First-principles data

formula, system, theory, result
gaseous W(CF3)Cl5, name: pentachloro(trifluoromethyl)tungsten, ωB97X-D3(BJ), zero-point energy 0.581 eV
gaseous Te(CF3)⁻, "singlet, anion of: (trifluoromethyl)tellurium", ωB97X-D3(BJ), zero-point energy 0.355 eV; lowest harmonic wavenumber 257 cm-1; highest harmonic wavenumber 1100 cm-1
gaseous PCl4⁻, "singlet, anion of: phosphorus tetrachloride", ωB97X-D3(BJ), zero-point energy 0.147 eV; lowest harmonic wavenumber 110 cm-1; highest harmonic wavenumber 513 cm-1
gaseous Sn(dmamp)2⁺, "doublet, cation of: bis(1-dimethylamino-2-methyl-2-propoxo)tin", ωB97X-D3(BJ), zero-point energy 11.037 eV
gaseous SnCl4(OH2), name: aquatetrachlorotin, ωB97X-D3(BJ), zero-point energy 0.813 eV; lowest harmonic wavenumber 64 cm-1; highest harmonic wavenumber 3901 cm-1
gaseous SbOCl3, name: trichlorooxoantimony, ωB97X-D3(BJ), zero-point energy 0.180 eV; lowest harmonic wavenumber 120 cm-1; highest harmonic wavenumber 900 cm-1
gaseous NiH(dmap)⁻, "doublet, anion of: (1-dimethylamino-2-propoxo)hydridonickel", ωB97X-D3(BJ), zero-point energy 4.802 eV
gaseous RuBr2(CO)2⁻, "doublet, anion of: dibromodicarbonylruthenium", ωB97X-D3(BJ), zero-point energy 0.504 eV; lowest harmonic wavenumber 32 cm-1; highest harmonic wavenumber 2110 cm-1